Computed values

Crystal	Case	Theory	Remark	WF of the uncoated surface [eV]
(111) face of bare iridium	ordered monolayer of the alkyne C12H5F17 (R-C≡CH → RCC* + ½ H2, R = 1H,1H,2H,2H-perfluorodecyl), grafting density 2.62 molecules/nm², 1 per simulation cell	rev-vdW-DF2	not checked against measurements	5.79
(111) face of bare aluminum	ordered monolayer of the thiol C11H25NS (R-SH → RS* + ½ H2, R = 11-aminoundecyl), grafting density 4.84 molecules/nm², 1 per simulation cell	optB88-vdW on rev-vdW-DF2 geometries	not checked against measurements; noisy by about 0.05 eV	4.26
bare CoSi2(111), ending in a Si-Co-Si trilayer	ordered monolayer of the phosphonic acid C4H11O3P (R-PO(OH)2 → RPO3H* + ½ H2, R = butyl), grafting density 4.1 molecules/nm², 2 per simulation cell	BEEF-vdW on rev-vdW-DF2 geometries	not checked against measurements	5.37
bare RuO2(110)	ordered monolayer of the carboxylic acid C13H26O2 (R-COOH → RCOO* + H*, R = dodecyl, H* on a surface anion), 5.1 molecules per nm², 2 per cell	r2SCAN+rVV10 on rev-vdW-DF2 geometries	not checked against measurements; r2SCAN+rVV10's magnetism here may be an artefact	5.60
(110) face of bare tantalum	ordered monolayer of the amine C4H11N (R-NH2 → RNH2*, R = butyl), grafting density 4.35 molecules/nm², 1 per simulation cell	optB88-vdW on rev-vdW-DF2 geometries	not checked against measurements; noisy by about 0.05 eV	4.99
(100) face of bare copper	ordered monolayer of the sulfonic acid C6H6O3S (R-SO3H → RSO3* + ½ H2, R = phenyl), grafting density 5.26 molecules/nm², 2 per simulation cell	optB88-vdW on rev-vdW-DF2 geometries	not checked against measurements; noisy by about 0.05 eV	4.83
(111) face of bare platinum	ordered monolayer of the alkyne C8H6 (R-C≡CH → RCC* + ½ H2, R = phenyl), grafting density 5 molecules/nm², 2 per simulation cell	optB88-vdW on rev-vdW-DF2 geometries	not checked against measurements; noisy by about 0.05 eV	5.98
uncoated θ-TaN(0001) whose outermost layer is Ta	ordered monolayer of the amine C10H6F17N (R-NH2 → RNH2*, R = 1H,1H,2H,2H-perfluorodecyl), grafting density 2.69 molecules/nm², 1 per simulation cell	BEEF-vdW on rev-vdW-DF2 geometries	not checked against measurements	5.25
bare Ru(0001)	ordered monolayer of the thiol C6HF5S (R-SH → RS* + ½ H2, R = pentafluorophenyl), 2.65 molecules per nm², 1 per cell	optB88-vdW on rev-vdW-DF2 geometries	not checked against measurements; noisy by about 0.05 eV	5.33
(0001) face of bare titanium	ordered monolayer of the phosphonic acid C8H19O3P (R-PO(OH)2 → RPO3H* + ½ H2, R = octyl), grafting density 3.37 molecules/nm², 1 per simulation cell	r2SCAN+rVV10 on rev-vdW-DF2 geometries	not checked against measurements; r2SCAN+rVV10's magnetism here may be an artefact	4.62
pristine ZrN(100)	ordered monolayer of the thiol C6H6S (R-SH → RS* + ½ H2, R = phenyl), grafting density 3.18 molecules/nm², 1 per simulation cell	optB88-vdW on rev-vdW-DF2 geometries	not checked against measurements; noisy by about 0.05 eV	2.70
(111) face of bare rhodium	ordered monolayer of the alcohol C10H5F17O (R-OH → RO* + ½ H2, R = 1H,1H,2H,2H-perfluorodecyl), grafting density 2.3 molecules/nm², 1 per simulation cell	optB88-vdW on rev-vdW-DF2 geometries	not checked against measurements; noisy by about 0.05 eV	5.47
(111) face of bare silver	ordered monolayer of the sulfonic acid C18H38O3S (R-SO3H → RSO3* + ½ H2, R = octadecyl), grafting density 3.97 molecules/nm², 2 per simulation cell	optB88-vdW on rev-vdW-DF2 geometries	not checked against measurements; noisy by about 0.05 eV	4.80
pristine TiN(100)	ordered monolayer of the amine C4H11N (R-NH2 → RNH2*, R = butyl), grafting density 3.2 molecules/nm², 2 per simulation cell	optB88-vdW on rev-vdW-DF2 geometries	not checked against measurements; noisy by about 0.05 eV	3.19
pristine NiAl(110)	ordered monolayer of the carboxylic acid C12H24O3 (R-COOH → RCOO* + ½ H2, R = 11-hydroxyundecyl), grafting density 3.46 molecules/nm², 2 per simulation cell	optB88-vdW on rev-vdW-DF2 geometries	not checked against measurements; noisy by about 0.05 eV	4.88
adsorbate-free W2N(001) (tetragonal, β-Mo2N prototype)	ordered monolayer of the amine C18H39N (R-NH2 → RNH2*, R = octadecyl), grafting density 3.64 molecules/nm², 2 per simulation cell	r2SCAN+rVV10 on rev-vdW-DF2 geometries	not checked against measurements	3.92